Calculated properties

formula	symmetry	system	functional	remark	result	observed
Mn₂Co₂MgO₈	Imm2, No. 44	-	r²SCAN+U	without LO-TO splitting	top optical phonon 713 cm-1	-
RuLiF₆	R3̄, No. 148	-	r2SCAN	-	highest phonon frequency 724 cm-1; highest longitudinal phonon frequency at gamma 721 cm-1; mean phonon frequency 317 cm-1; Debye temperature of the mean phonon frequency 609 K; widest phonon gap 174 cm-1; zero point energy 59.0 meV/atom	-
WLi₂O₄	R3̄, No. 148	at 300 K	r2SCAN	-	cubic forces at classical thermal displacements percent of harmonic 16; four phonon percent of heat carrying phonons scattering 17; tunnelling percent of conductivity 12	-
Cd2TeSe	R3m	-	r²SCAN+rVV10	-	isochoric specific heat at 298 K 0.224 J/(g K)	-
ordered Sc₀.₂₅Ga₀.₇₅N	Cm, No. 8	-	r2SCAN	-	strongest Raman line 597 cm-1; strongest Raman line percent of area 16; strongest Raman line efficiency 61 ×10⁻⁹ per cm per sr; total Raman efficiency 380 ×10⁻⁹ per cm per sr; mean electronic permittivity 5.77	-
GaN	-	-	r2SCAN	-	thermal expansion at 300 K (a) 4.1 ppm/K; thermal expansion at 300 K (b) 4.1 ppm/K; thermal expansion at 300 K (c) 3.6 ppm/K	linear thermal expansion coefficient = 5.6 10⁻⁶/K (in the basal plane, 300 to 1000 K, average over range, X-ray diffraction), linear thermal expansion coefficient = 3.17 10⁻⁶/K (wurtzite, along c)
SnSrBa₂Se₄	P2/m, No. 10	-	r²SCAN and r²SCAN+rVV10	has imaginary modes	electronic permittivity 6.43; refractive index 2.54; birefringence 0.094; reflectance below the gap 0.189; electronic polarisability 39.8 Å³ per formula unit; highest polar longitudinal frequency 185 cm-1	-
Cu2Ti3O8	C2/m	-	r2SCAN	-	nearest neighbours (Ti–O) 1.87 Å; nearest neighbours (Cu–O) 1.99 Å	-
ZrCr2	Cmcm	-	r2SCAN	-	highest phonon frequency 311 cm-1; mean phonon frequency 173 cm-1; Debye temperature of the mean phonon frequency 331 K; widest phonon gap 0 cm-1; zero point energy 32.1 meV/atom; isochoric specific heat at 298 K 0.360 J/(g K)	-
SrYAgS3	P21/m	-	HSE06	-	electronic permittivity 5.34; refractive index 2.31; birefringence 0.135; reflectance below the gap 0.157; electronic polarisability 20.1 Å³ per formula unit	-
BiYCaSrO₆	P1̄, No. 2	-	r2SCAN	without LO-TO splitting	top optical phonon 659 cm-1	-
CdSiAsP	Cc, No. 9	-	HSE06	-	electronic permittivity 9.76; refractive index 3.12; birefringence 0.049; reflectance below the gap 0.265; electronic polarisability 16.0 Å³ per formula unit	-